Simulation summary

A (101) slab of AgFeS2 (silver iron sulfide) (I-42d, No. 122) (top layer Ag, then S, from the bulk band edges) was studied in r²SCAN, where its EA equals 5.12 eV.

Within HSE, a (010) slab of Ag3HfF7 (Cm, No. 8) (top layer AgF, then F, from the bulk band edges) is found to have an EA of 4.18 eV.

Within HSE, a (110) slab of Rb2MnTe2 (Ibam, No. 72) (top layer Rb, then Te, from the bulk band edges) is found to have an EA of 0.37 eV.

A (010) slab of Pb5Zr2Ti3O15 (PZT 40/60) (Pmm2, No. 25) (top layer half a layer of PbO, then ZrO2, PbO and TiO2, from the bulk band edges) was studied in r²SCAN, where its EA equals 3.28 eV.

Within r2SCAN+rVV10, a (10-1) slab of Bi3AsSe3 (P2_1/m, No. 11) (top layer Se, then Se and Bi, from the bulk band edges) is found to have an EA of 4.86 eV.

Within HSE, a (111) slab of Cs2P3 (Fmmm, No. 69) (top layer Cs, then P, Cs and P, from the bulk band edges) is found to have an EA of 1.32 eV.

Within HSE, a (10-10) slab of K3NaP2O6F2 (P-3m1, No. 164) (top layer half a layer of KNa, then 2 O, from the bulk band edges) is found to have an EA of -0.76 eV.

Within HSE, a (10-11) slab of NaDySe2 (R-3m, No. 166) (top layer half a layer of Na, then Se, from the bulk band edges) (remark: 4f levels left out) is found to have an EA of 2.84 eV.

A (100) slab of C9H11ClCuN6 (Pmn2_1, No. 31) (top layer CuC3N2H3Cl, then H, from the bulk band edges) was studied in HSE, where its EA equals 3.32 eV.

Within r²SCAN, a (102) slab of CaZnSbF (P4/nmm, No. 129) (top layer ZnF, then Sb, from the bulk band edges) is found to have an EA of 3.22 eV.

Within HSE, a (203) slab of Ta2O5 (tantalum pentoxide) (Pmma, No. 51) (top layer 2 O, then TaO2, from the bulk band edges) is found to have an EA of 3.70 eV. When Ta2O5 (phase not stated) is measured, the electron affinity is 3.3 eV.

A (001) slab of Cd2TeS (I-42d, No. 122) (top layer half a layer of Cd, then TeS, from the bulk band edges) was studied in r2SCAN+rVV10, where its EA equals 4.31 eV.

A (0001) slab of ZnPtF6 (R-3, No. 148) (top layer half a layer of Zn, then 3 F, from the bulk band edges) was studied in r²SCAN, where its EA equals 6.93 eV.

A (10-1) slab of HfTiO4 (hafnium titanate) (P2/c, No. 13) (top layer O, then HfTiO2, from the bulk band edges) was studied in r²SCAN, where its EA equals 3.21 eV.

A (0001) slab of Yb2O2(CN2) (P-3m1, No. 164) (top layer O, then Yb, from the bulk band edges) was studied in HSE, where its EA equals 3.08 eV.

A (10-10) slab of BaCaAs2 (P-6m2, No. 187) (top layer Ba, then 2 As, from the bulk band edges) was studied in r2SCAN+rVV10, where its EA equals 1.64 eV.